cubic W (tungsten) (space group Pm3̄n), Bi diffusion by exchange with a vacancy, occupying the W lattice site, associated with a missing W atom / PBEsol on r2SCAN geometries (remark: the same calculation in r2SCAN missed its lab check on differences between solutes) / Q with thermal equilibrium vacancies 5.82 eV / Ea for diffusion at constant cv 2.07 eV
cubic RuSi (ruthenium monosilicide) (space group Pm3̄m), Ga diffusion by exchange with a vacancy, Si-site species + V_Si pair, chemical-potential range cut off by elemental precipitation or spontaneous vacancies, stability against other compounds not imposed / PBEsol on r2SCAN geometries (remark: the same calculation in r2SCAN missed its lab check; may not be converged with the cell's size; diffusion in real samples may be far faster) / activation energy of diffusion with equilibrium vacancies, Ru-rich 1.99 eV / activation energy of diffusion with equilibrium vacancies, Si-rich 2.91 eV
cubic ScAl (space group Pm3̄m), Na diffusion by exchange with a vacancy, Sc-site species + V_Sc pair, chemical-potential range cut off by elemental precipitation or spontaneous vacancies, stability against other compounds not imposed / optB86b-vdW on r2SCAN geometries (remark: the same calculation in r2SCAN missed its lab check; the whole cell distorts, so it may depend on the cell's size; an upper bound; diffusion in real samples may be far faster) / activation energy of diffusion with equilibrium vacancies, Sc-rich 2.78 eV / activation energy of diffusion with equilibrium vacancies, Al-rich 1.82 eV
hexagonal VN (vanadium mononitride) (space group P6̄m2), Mo diffusion by exchange with a vacancy, at a V lattice site with a paired V vacancy, rich limits bounded by the pure elements or by spontaneously forming vacancies, no competing compounds included / r2SCAN (remark: this method missed its lab check; diffusion in real samples may be far faster) / activation energy of diffusion with equilibrium vacancies, V-rich 7.43 eV / activation energy of diffusion with equilibrium vacancies, N-rich 4.72 eV
tetragonal IrO₂ (iridium dioxide) (space group P4₂/mnm), Bi diffusion by exchange with a vacancy, Ir-site species + V_Ir pair, chemical-potential range cut off by elemental precipitation or spontaneous vacancies, stability against other compounds not imposed / optB86b-vdW on r2SCAN geometries (remark: the same calculation in r2SCAN missed its lab check; diffusion in real samples may be far faster) / activation energy of diffusion with equilibrium vacancies, Ir-rich 7.16 eV / activation energy of diffusion with equilibrium vacancies, O-rich 4.32 eV
trigonal Ni₂Al₃ (space group P3̄m1), Fe diffusion by exchange with a vacancy, Al-site species + V_Al pair, chemical-potential range cut off by elemental precipitation or spontaneous vacancies, stability against other compounds not imposed / r2SCAN (remark: this method missed its lab check; diffusion in real samples may be far faster) / activation energy of diffusion with equilibrium vacancies, Ni-rich 3.13 eV / activation energy of diffusion with equilibrium vacancies, Al-rich 4.20 eV
cubic NiSi₂ (nickel disilicide) (space group Fm3̄m), Pd diffusion by exchange with a vacancy, Si-site species + V_Si pair, chemical-potential range cut off by elemental precipitation or spontaneous vacancies, stability against other compounds not imposed / r2SCAN (remark: this method missed its lab check; a lower, disordered structure isn't counted; may not be converged with the cell's size; diffusion in real samples may be far faster) / activation energy of diffusion with equilibrium vacancies, Ni-rich 2.03 eV / activation energy of diffusion with equilibrium vacancies, Si-rich 2.20 eV
hexagonal V₂AlC (vanadium aluminum carbide) (space group P6₃/mmc), Pt diffusion by exchange with a vacancy, occupying the Al lattice site, associated with a missing Al atom / RPBE on r2SCAN geometries (remark: the same calculation in r2SCAN missed its lab check; diffusion in real samples may be far faster) / activation energy for diffusion including the vacancy formation energy relative to bulk aluminum 3.57 eV
RuTi (space group Pm-3m), Au migration by the vacancy mechanism, on Ru's site, paired with a vacancy of Ru, rich limits set by the pure elements or spontaneous vacancies, ignoring other compounds / RPBE on r2SCAN geometries (remark: the same calculation in r2SCAN missed its lab check; an upper bound; diffusion in real samples may be far faster) / activation energy of diffusion with equilibrium vacancies, Ru-rich 6.04 eV / activation energy of diffusion with equilibrium vacancies, Ti-rich 4.56 eV
hexagonal NbSi₂ (niobium disilicide) (space group P6₂22), Cd diffusion by exchange with a vacancy, Si-site species + V_Si pair, chemical-potential range cut off by elemental precipitation or spontaneous vacancies, stability against other compounds not imposed / RPBE on r2SCAN geometries (remark: the same calculation in r2SCAN missed its lab check; diffusion in real samples may be far faster) / activation energy of diffusion with equilibrium vacancies, Nb-rich 2.17 eV / activation energy of diffusion with equilibrium vacancies, Si-rich 2.96 eV
hexagonal Ti₅Si₃ (pentatitanium trisilicide) (space group P6₃/mcm), Zr diffusion by exchange with a vacancy, Ti-site species + V_Ti pair, chemical-potential range cut off by elemental precipitation or spontaneous vacancies, stability against other compounds not imposed / r2SCAN (remark: this method missed its lab check; a structure wasn't relaxed in its final electronic state; diffusion in real samples may be far faster) / activation energy of diffusion with equilibrium vacancies, Ti-rich 5.78 eV / activation energy of diffusion with equilibrium vacancies, Si-rich 4.48 eV
MoN (space group Pnma), Cr migration by the vacancy mechanism, on Mo's site, paired with a vacancy of Mo, axes b < c < a, rich limits set by the pure elements or spontaneous vacancies, ignoring other compounds / RPBE on r2SCAN geometries (remark: the same calculation in r2SCAN missed its lab check; the perfect host can distort, which makes this less sure; diffusion in real samples may be far faster) / activation energy of diffusion with equilibrium vacancies, Mo-rich 2.76 eV / activation energy of diffusion with equilibrium vacancies, N-rich 2.32 eV
cubic TiC (titanium monocarbide) (space group Fm3̄m), Hf diffusion by exchange with a vacancy, Ti-site species + V_Ti pair, chemical-potential range cut off by elemental precipitation or spontaneous vacancies, stability against other compounds not imposed / RPBE on r2SCAN geometries (remark: the same calculation in r2SCAN missed its lab check; a lower path may be missing; diffusion in real samples may be far faster) / activation energy of diffusion with equilibrium vacancies, Ti-rich 9.76 eV / activation energy of diffusion with equilibrium vacancies, C-rich 9.26 eV
cubic ZrC (zirconium monocarbide) (space group Fm3̄m), Y diffusion by exchange with a vacancy, Zr-site species + V_Zr pair, chemical-potential range cut off by elemental precipitation or spontaneous vacancies, stability against other compounds not imposed / RPBE on r2SCAN geometries (remark: the same calculation in r2SCAN missed its lab check; a lower path may be missing; diffusion in real samples may be far faster) / activation energy of diffusion with equilibrium vacancies, Zr-rich 10.69 eV / activation energy of diffusion with equilibrium vacancies, C-rich 9.81 eV
cubic ZrN (zirconium mononitride) (space group Fm3̄m), Bi diffusion by exchange with a vacancy, Zr-site species + V_Zr pair, chemical-potential range cut off by elemental precipitation or spontaneous vacancies, stability against other compounds not imposed / optB86b-vdW on r2SCAN geometries (remark: the same calculation in r2SCAN missed its lab check; diffusion in real samples may be far faster) / activation energy of diffusion with equilibrium vacancies, Zr-rich 6.80 eV / activation energy of diffusion with equilibrium vacancies, N-rich 3.98 eV
orthorhombic TiSi (titanium monosilicide) (space group Pnma), Y diffusion by exchange with a vacancy, substituting for Ti, with an Ti vacancy partner, cell setting b < c < a, rich conditions bounded by the elemental phases or by spontaneous vacancy formation, other compounds neglected / optB86b-vdW on r2SCAN geometries (remark: the same calculation in r2SCAN missed its lab check; diffusion in real samples may be far faster) / activation energy of diffusion with equilibrium vacancies, Ti-rich 6.42 eV / activation energy of diffusion with equilibrium vacancies, Si-rich 4.87 eV